Simulation summary

Within CCSD(T)//ωB97X-D3(BJ), the reaction OsO2Cl(g) → OsO2(g) + Cl(g) (remark: not checked against measurements; some of this molecule's thresholds have a large triples correction) is found to have a bond dissociation energy at 0 K of 4.05 eV.
Within ωB97M-V//ωB97X-D3(BJ), the gas-phase reaction (NbCl5)2 → 2 NbCl5 (remark: not checked against measurements) is found to have a bond dissociation energy at 0 K of 0.61 eV.
Within PBE0-D3(BJ)//ωB97X-D3(BJ), the unimolecular gas-phase decomposition of GaCl2(PH3) to GaCl2 + PH3 (remark: not checked against measurements) is found to have a bond dissociation energy at 0 K of 0.51 eV.
Within PBE0-D3(BJ)//ωB97X-D3(BJ), the reaction TaCl3(g) → TaCl2(g) + Cl(g) (remark: not checked against measurements; a ground state's spin is unsure) is found to have a bond dissociation energy at 0 K of 4.75 eV.
the unimolecular gas-phase decomposition of InH2(AsH3) to InH2 + AsH3 was studied in PBE0-D3(BJ)//ωB97X-D3(BJ) (remark: not checked against measurements), where its bond dissociation energy at 0 K equals 0.30 eV.
the gas-phase dissociation SnH3(NMe2) → SnH3 + NMe2 was studied in B2GP-PLYP-D3(BJ)//ωB97X-D3(BJ) (remark: not checked against measurements), where its bond dissociation energy at 0 K equals 2.59 eV.
the gas-phase dissociation GaCl2(dmae) → GaCl(dmae) + Cl (dmae: 2-dimethylaminoethoxo) was studied in PBE0-D3(BJ)//ωB97X-D3(BJ) (remark: not checked against measurements), where its bond dissociation energy at 0 K equals 4.49 eV.
the gas-phase dissociation TaI → Ta + I was studied in PBE0-D3(BJ)//ωB97X-D3(BJ) (remark: not checked against measurements; includes a large, rough spin-orbit shift; a ground state's spin is unsure; an atom's spin-orbit lowering may be too small), where its bond dissociation energy at 0 K equals 2.79 eV.